DFT results

H/SiO2 (one atom on a pristine free-standing hexagonal bilayer) (at the landing position) was studied in rev-vdW-DF2 on r²SCAN+rVV10 geometries, where its total magnetic moment equals 1 μ_B.

Within HSE06, an N DB (two Si backbonds) + H near the Si3N4/Si(001) interface (0.4 Å from interface 1 on the amorphous Si3N4 side) (remark: one site in one model) is found to have a total spin magnetisation in charge state 0 of 0.00 μ_B.

a near-interface Si vacancy in SiO2/Si(110) (4.7 Å into Si from interface 1, 4-fold Si-coordinated site) was studied in HSE06 (remark: one site in one model), where its total spin magnetisation in charge state +2 equals 0.00 μ_B and its R_min(Si-Si) across the vacancy (charge +2) equals 3.74 Å.

Within HSE06, a Si vacancy near the interface of SiO2 on 4H-SiC(11-20) (0.7 Å into the 4H-SiC from interface 2, at a site bonded to 3 C + 1 O) (remark: one site in one model; the defect moves or rebonds away from this site) is found to have a total spin magnetisation in charge state -2 of 0.00 μ_B and a R_min(C-C) across the vacancy (charge -2) of 1.63 Å.

Within HSE06, H interstitial (H_i) near the interface, o-Hf0.5Zr0.5O2(100) on a-SiO2 (2.7 Å inside a-SiO2 from interface 2, coordinated by 1 O (q = +1) or by 1 Si and 1 Zr (q = -1)) (remark: one site in one model) is found to have a total spin magnetisation in charge state +1 of 0.00 μ_B, a closest-neighbor bond length of the H atom, to O, charge state +1 of 0.964 Å and a partial charge of the hydrogen atom from intrinsic atomic orbitals, charge state +1 of 0.41 e.

V_O + 2 H near the a-Al2O3/a-InGaZn4O7 interface (5.2 Å from interface 1 on the amorphous Al2O3 side) was studied in HSE06 (remark: one site in one model; the passivant doesn't stay bonded at the defect), where its total spin magnetisation in charge state +4 equals 0.00 μ_B.

Within HSE06, a Ga vacancy with added 2 H near the interface of amorphous SiO2 on amorphous InGaZnO4 (model 2) (2.4 Å from interface 1 on the amorphous InGaZnO4 side) (remark: one site in one model) is found to have a total spin magnetisation in charge state 0 of 1 μ_B and a Hirshfeld spin moment of the O atom carrying the most spin, charge state 0 of 0.50 μ_B.

Within HSE06, an H interstitial near the interface of pseudomorphic Al0.25Ga0.75As with GaAs(001) (5.6 Å into the Al0.25Ga0.75As from interface 1, bonded to 1 As + 1 Ga at charge +1, bonded to 1 Al at charge -1) (remark: one site in one model) is found to have a total spin magnetisation in charge state +1 of 0.00 μ_B, a closest-neighbor bond length of the H atom, to As, charge state +1 of 1.527 Å and a partial charge of the hydrogen atom from intrinsic atomic orbitals, charge state +1 of -0.05 e.

Within HSE06, an adatom of H on free-standing monolayer MoS2 (2H) under 4% biaxial tension (remark: a carrier spreads over the cell; such sites, shapes and spins missed their lab check) is found to have a total magnetic moment (spin only) in charge state 0 of 1 μ_B, a distance from H to the nearest S atom, charge state q = 0 of 1.35 Å, a h_H above the outer atomic plane (q = 0) of 1.23 Å and a Q_B(H) at q = 0 of 0.07 e.

a Si dangling bond (backed by one Ge, one O and one Si) with added OH near the interface of HfO2/SiO2 on Si0.75Ge0.25(001) strained to Si (interface 1 (upper (001) face of Si0.75Ge0.25 under SiO2), 0.6 Å into Si0.75Ge0.25) was studied in HSE06 (remark: one site in one model), where its total spin magnetisation in charge state 0 equals 0.00 μ_B.

Within HSE06, O vacancy in the vicinity of the a-InGaZnO4/a-HfO2 interface (interface 2, depth 6.5 Å into a-InGaZnO4, CN(Ga) = 1, CN(In) = 1, CN(Zn) = 1) (remark: one site in one model) is found to have a total spin magnetisation in charge state +1 of 1 μ_B, a smallest Ga-Zn spacing across the vacancy for defect charge +1 of 3.58 Å and a Hirshfeld spin moment of the Ga atom carrying the most spin, charge state +1 of 0.46 μ_B.

Within HSE06, an O vacancy near the interface of HfO2/SiO2 on Si(110) (in amorphous HfO2, 4.8 Å from the first SiO2/HfO2 interface (interface 2), site coordinated by 3 Hf) (remark: one site in one model) is found to have a total spin magnetisation in charge state +2 of 0.00 μ_B and a R_min(Hf-Hf) across the vacancy (charge +2) of 3.59 Å.

Within HSE06, an O vacancy with added N near the interface of amorphous Al2O3 on amorphous In3GaZn2O8 (6.7 Å into the amorphous In3GaZn2O8 from interface 2) (remark: one site in one model) is found to have a total spin magnetisation in charge state +1 of 0.00 μ_B, a closest-neighbor bond length of the N atom, to O, charge state +1 of 1.469 Å and a partial charge of the nitrogen atom from intrinsic atomic orbitals, charge state +1 of -0.56 e.

an O vacancy with added S near the interface of amorphous HfO2 on amorphous InGa3Zn2O8 (0.7 Å into the amorphous InGa3Zn2O8 from interface 1) was studied in HSE06 (remark: one site in one model; its depth differs with its charge), where its total spin magnetisation in charge state +3 equals 1 μ_B, its closest-neighbor bond length of the S atom, to O, charge state +3 equals 1.548 Å, its partial charge of the sulfur atom from intrinsic atomic orbitals, charge state +3 equals 0.41 e and its Hirshfeld spin moment of the S atom carrying the most spin, charge state +3 equals 0.61 μ_B.

Within HSE06, phosphorus substituting for a threefold-coordinated silicon atom bonded to three nitrogen atoms close to the interface of SiO2 on Si3N4 (6.8 Å from interface 1 on the amorphous Si3N4 side) (remark: one site in one model) is found to have a total spin magnetisation in charge state +2 of 0.00 μ_B, a closest-neighbor bond length of the P atom, to N, charge state +2 of 1.607 Å and a partial charge of the phosphorus atom from intrinsic atomic orbitals, charge state +2 of 1.80 e.

H adatom adjacent to a vacant W site in suspended monolayer 2H-WSe2 was studied in HSE06 (remark: such sites, shapes and spins missed their lab check), where its total magnetic moment (spin only) in charge state +1 equals 0.0 μ_B, its distance from H to the nearest Se atom, charge state q = +1 equals 1.48 Å, its h_H above the outer atomic plane (q = +1) equals 1.20 Å, its Q_B(H) at q = +1 equals -0.08 e, its total magnetic moment (spin only) in charge state 0 equals 1 μ_B and its distance from H to the nearest Se atom, charge state q = 0 equals 1.49 Å.

Within HSE06, Sn-for-Hf substitution in a freestanding 1T-phase HfS2 monolayer (remark: such sites, shapes and spins missed their lab check) is found to have a total magnetic moment (spin only) in charge state +2 of 0.0 μ_B, a distance from Sn to the nearest S atom, charge state q = +2 of 2.48 Å, a Q_B(Sn) at q = +2 of 1.72 e, a total magnetic moment (spin only) in charge state 0 of 0.0 μ_B, a distance from Sn to the nearest S atom, charge state q = 0 of 2.56 Å and a Q_B(Sn) at q = 0 of 1.75 e.

Ru adatom on free-standing monolayer h-BN was studied in HSE06 (remark: such sites, shapes and spins missed their lab check), where its total magnetic moment (spin only) in charge state +1 equals 3 μ_B, its distance from Ru to the nearest N atom, charge state q = +1 equals 2.41 Å, its Q_B(Ru) at q = +1 equals 0.71 e, its total magnetic moment (spin only) in charge state 0 equals 2 μ_B, its distance from Ru to the nearest B atom, charge state q = 0 equals 2.30 Å and its Q_B(Ru) at q = 0 equals 0.22 e.

an O vacancy with added H near the interface of amorphous HfO2 on amorphous In2O3 (5.4 Å into the amorphous HfO2 from interface 1) was studied in HSE06 (remark: one site in one model; the passivant doesn't stay bonded at the defect), where its total spin magnetisation in charge state +3 equals 0.00 μ_B, its closest-neighbor bond length of the H atom, to O, charge state +3 equals 0.970 Å and its partial charge of the hydrogen atom from intrinsic atomic orbitals, charge state +3 equals 0.39 e.

V_O + 2 H near the a-HfO2/a-InGaZn4O7 interface (0.6 Å from interface 1 on the amorphous InGaZn4O7 side) was studied in HSE06 (remark: one site in one model), where its total spin magnetisation in charge state +1 equals 1 μ_B and its Hirshfeld spin moment of the Ga atom carrying the most spin, charge state +1 equals 0.40 μ_B.

a single C atom on a freestanding h-BN monolayer with one N vacancy (the relaxed defect's two sides differ, and one is called the upper, where it lands from above) was studied in HSE06-D3(BJ) on r²SCAN+rVV10 geometries, where its total magnetic moment equals 1 μ_B and its calculated E_LUMO − E_HOMO at Γ (71 sheet atoms per periodic cell) equals 2.13 eV.

Within r²SCAN+rVV10, B/h-BN (one atom on a pristine free-standing monolayer) (at the landing position) is found to have a total magnetic moment of 1 μ_B.

an unsaturated bond on a Ga atom bonded to three N atoms, close to the interface of Al2O3 on Al0.25Ga0.75N(0001) (0.8 Å from the Al2O3/Ga-face Al0.25Ga0.75N(0001) interface (interface 1), on the Al0.25Ga0.75N side) was studied in HSE06 (remark: one site in one model), where its total spin magnetisation in charge state 0 equals 1 μ_B, its closest-neighbor bond length of the Ga atom, to N, charge state 0 equals 1.991 Å, its partial charge of the gallium atom from intrinsic atomic orbitals, charge state 0 equals 0.59 e and its Hirshfeld spin moment of the Ga atom carrying the most spin, charge state 0 equals 0.47 μ_B.

a Si dangling bond (backed by two O and one Si) with added Cl near the interface of SiO2 on Si0.75Ge0.25(110) strained to Si (1.4 Å from interface 1 on the amorphous SiO2 side) was studied in HSE06 (remark: one site in one model), where its total spin magnetisation in charge state 0 equals 0.00 μ_B, its closest-neighbor bond length of the Cl atom, to Si, charge state 0 equals 2.033 Å and its partial charge of the chlorine atom from intrinsic atomic orbitals, charge state 0 equals -0.28 e.